Li2H2Zn2C2SeO7 (Cm) (dopants close together) was studied in DFT (r2SCAN), where its pair association energy (negative favors association) equals 0.035 eV.
Within hybrid DFT (HSE06), a neutral H interstitial defect (H_{i}) in Nb14WZn (P4/mmm) (32-atom supercell, elemental reference states) (remark: doubtful: it includes the strain energy of another functional's geometry) is found to have a defect formation enthalpy ΔH_f of -0.6 eV.
YRh2Zn4 (P42/mnm) was studied in PET-OMat-S (machine-learned potential) (remark: without LO-TO splitting), where its ω_max(Γ) equals 227 cm-1.
Within hybrid DFT (HSE06), a neutral La-on-Ir antisite (site 1 of 3) in La4Ir3Cu (Pmm2) (32-atom cell, from the pure elements) (remark: doubtful: it includes the strain energy of another functional's geometry) is found to have a defect formation enthalpy ΔH_f of 1.4 eV.
When CoNi3 (Fm-3m) is measured, the saturation moment per atom is 0.9 μB (extrapolated to 0 K and infinite field, magnetic induction). CoNi3 (C2/m) was studied in DFT (r2SCAN), where its magnetization M equals 1.0 Bohr magnetons per atom.
A W substitutional on Al (W_{Al}) in Cr3Si-type triniobium aluminide (on 1 of 8 sublattice sites) was studied in DFT (r2SCAN), where its a-axis length equals 5.186 Å, its mean distance between the dopant and its 12 nearest neighbours equals 2.897 Å and its change in average atomic volume equals 0.166 %.
A neutral La-site vacancy (V_{La}) (site 4 of 4) in MgLa9Sn2 (P4/mmm) (24-atom supercell, elemental reference states) was studied in SevenNet-0 (machine-learned potential), where its defect formation enthalpy ΔH_f equals 0.6 eV.
Within hybrid DFT (HSE06), the (11-20) surface plane of Ag3Cu (P-6m2) (film 7.0 angstroms in thickness) (remark: doubtful: the cells may differ in a second way, such as a distortion that only some of them made, so their differences needn't come from the stated change) is found to have a DOS within ~0.2 eV of E_F of 0.246 states/eV per atom.